Computed values

When Pd3Sb2 (Ibam, No. 72) is calculated with DFT-LDA (remark: doubtful: it includes the strain energy of another functional's geometry), the energy of formation is -0.36 eV per atom.
When YScCu2O2TeSe (Imm2, No. 44) is calculated with MS0 (remark: doubtful: it includes the strain energy of another functional's geometry), the energy of formation is -1.93 eV per atom.